Computed values

| Compound | Space group | Case | Method | Remark | Result |
|---|---|---|---|---|---|
| amorphous Al2O3 film surface with an areal OH density of 7.2/nm² | - | reaction O-H* + Ru(EtCp)2 → O-Ru(EtCp)* + EtCpH (Ru(EtCp)2 = bis(ethylcyclopentadienyl)ruthenium) at a full inhibitor layer of (dimethylamino)trimethylsilane (bound by SiMe3(NMe2) + H* → SiC3H9* + C2H7N; 2.7 per nm²), 1.11 nm² periodic slab model | r2SCAN+rVV10 | not checked against measurements; a higher saddle may lie on the way; from a constrained structure, not a true saddle; one patch of a glass that a learned potential made; the slab has a lower form | energy of the transition state with respect to the separated reactants 2.77 eV; surface reaction barrier starting from the adsorbed state 3.53 eV; transition-state destabilization by the inhibitor (positive if raised), inhibited minus uninhibited surface at their respective best sites 1.90 eV |
| interstitial O at the asymmetric 70° grain boundary (10 -6 -4 1)/(8 -6 -2 -9) in hcp Ru | - | site ranked 56 of 137 from the most stable by a learned potential, 0.99 solute atoms per nm² | r2SCAN + Landauer transport | this method missed its lab check on pure metals' clean boundaries | increase in resistance-area product over the clean boundary 0.133 fΩ m²; ASR (area-specific resistance) 0.893 fΩ m²; 1 − T̄ for electrons incident from the (10 -6 -4 1) grain (T̄ = mean transmission probability) 55.8 %; 1 − T̄ for electrons incident from the (8 -6 -2 -9) grain (T̄ = mean transmission probability) 61.1 %; Landauer conductance per unit area 0.6551 ×10¹⁵ S/m² |
| ZrO2 | P42/nmc | Si on O's site | r2SCAN | - | unpaired electron number in the q = +6 state 0.0; unpaired electron number in the q = +4 state 0.0; unpaired electron number in the q = -3 state 1; unpaired electron number in the q = -4 state 0.0 |
| transition state of the gas-phase protolysis Rh(acac)(cod) + HCl → Rh(cod)Cl + Hacac | - | singlet path; Hacac: acetylacetone (enol), acac: acetylacetonate, cod: 1,5-cyclooctadiene | ωB97X-D3(BJ) | - | unsigned imaginary frequency ν_i 400 cm^-1; Hirshfeld partial charge summed over the first reactant's atoms 0.23 e |
| the gas-phase protolysis Ti(N(CH3)2)4 + N2H4 → Ti(N(CH3)2)3(NH2NH) + HN(CH3)2 | - | - | r2SCAN-D4//ωB97X-D3(BJ) | the same calculation in ωB97M-V missed its lab check on transition metals' reaction enthalpies | enthalpy change from reactants to products at 298 K -12.3 kJ mol⁻¹ |
| the gas-phase reaction SeH(NH2) → Se + NH3 | - | - | PBE0-D3(BJ) | not checked against measurements | reaction enthalpy change, ΔH_rxn (298 K) 109.1 kJ mol⁻¹; ΔS of reaction at T = 298 K and p = 1 bar 110 J/(mol K) |
| cubic nickel monoaluminide | #221 | diffusion of interstitial O | PBEsol on rescaled r2SCAN geometries | not checked against measurements | activation barrier for 3D migration neglecting zero-point vibrational energy 0.12 eV; 3D diffusion barrier with r2SCAN zero-point correction 0.09 eV |
| MFM capacitor at V = 0 (film: Pca21 Hf0.5Zr0.5O2 (001), both electrodes: TiN (111) with Ti termination) | - | 8 cation planes thick, ordered alloy, rock-salt TiN strained to fit the film, abrupt single-domain model, polarization counted from cubic fluorite, with 1 O added for each outermost cation at its top interface | LDA on r2SCAN+rVV10 geometries | not checked against measurements; a band edge is near the Fermi level in r2SCAN+rVV10, so carriers may spill into the film; such voltages were far off in lab checks, mostly with the wrong sign | (φ_n^top − φ_n^bottom)/e at zero displacement field 0.28 V |
| cleavage of iodine from surface-bound SiCl3I, with SiCl3 and I both staying adsorbed, on NiSi2(111) terminated by silicon | - | - | optB88-vdW//rev-vdW-DF2 | the same calculation in rev-vdW-DF2 missed its lab check | E_TS − E_IS, with the adsorbed reactant as initial state 0.44 eV; TS energy vs. gas-phase reactant -0.18 eV |
| Se-site H in free-standing 1T-ZrSe2 single layer | - | - | r2SCAN+rVV10 | depends on the cell's size; a lower bound, as the guest's own compounds aren't counted; not checked against measurements | defect formation energy in the neutral charge state, Zr-rich limit, H2 gas as the H reservoir -0.06 eV; defect formation energy in the neutral charge state, Se-rich limit, H2 gas as the H reservoir 2.18 eV |
| ordered inverse spinel zinc orthostannate | #91 | interstitial Cl (Cl_i) | r2SCAN with HSE06 band edges | a lower state may be missing | highest stable charge state 1 e; minimum stable charge state -1 e |
| gas-phase dissociative electron attachment e⁻ + In(SiMe3)Cl2 → In(SiMe3)Cl + Cl⁻ | - | - | B2GP-PLYP-D3(BJ)//ωB97X-D3(BJ) | not checked against measurements | thermochemical onset at 0 K 0.39 eV |